Computed values

compound	case	method	remark	Si 2p3/2 BE (vs. E_vac of the adsorbate-free surface, one-point calibration to experiment) [eV]	EB(Si 2p3/2) − EB(substrate Si 2p3/2) [eV]
Si0.5Ge0.5(100)-(2×1), with one H on each dimer atom	Si atom (in Cl5Si2; bonded to 3 Cl and Si) of the adsorbed product of the step Si-H* + Si2Cl6 → Si-Si(SiCl3)Cl2* + HCl (SiCl3 = trichlorosilyl), coverage 0.82 per nm²	HSE06 ΔSCF on r²SCAN+rVV10 geometries	its lab check passed, but had no case like this; one random arrangement of the alloy; the product may have lower forms	107.53	3.53
amorphous Si3N4 (F: 4.3 nm⁻², NH: 4.3 nm⁻²)	surface Si atom (bonded to 3 N, and to O of the adsorbate; 3.8 Å below the adsorbate-free surface's top heavy atom; one of 2 alike) beside adsorbed atomic O, areal coverage of 0.86 per square nanometer	PBEsol ΔSCF on r²SCAN+rVV10 geometries	its lab check passed, but had no case like this; one small patch, and a learned potential made the glass; the surface is metastable, as it has a lower form; a bond of the surface opens	106.70	-0.16